Simulation summary

When the magnesium zinc oxide MgZn<sub>5</sub>O<sub>6</sub> (space group P3m1) (+2% biaxial strain in the (0001) plane, other dimensions held) is calculated with DFT-PBEsol, the energy relative to the unstrained structure is 8.735 meV/atom and the mean in-plane stress (negative in compression) is 5.964 GPa. When HgZnO2 (space group P3m1) is calculated with RPBE (remark: without LO-TO splitting), the maximum zone-center phonon frequency (no LO-TO splitting) is 508 cm^-1. When the tantalum niobium nitride Ta<sub>5</sub>NbN<sub>3</sub> (space group Cm) is calculated with DFT-r2SCAN, the formation energy per atom is -1.04 eV per atom. We ran HSE06+D3(BJ) on the beryllium zinc sulfide BeZnS<sub>2</sub> (space group R3m) (+3% biaxial strain in the (0001) plane, other dimensions held) and found that its calculated min. direct gap is 4.362 eV.